A neutral In-site vacancy (site 1 of 2) in Sc3In2Al3N8 (scandium indium aluminum nitride) (space group No. 156) (48-atom cell, from the pure elements) was studied in DFT-r2SCAN, where its formation energy equals 6.08 eV.

Within optB86b-vdW, WGe2 (space group I4/mmm) is found to have a density of states within about 0.4 eV of the Fermi level of 0.266 states/eV per atom.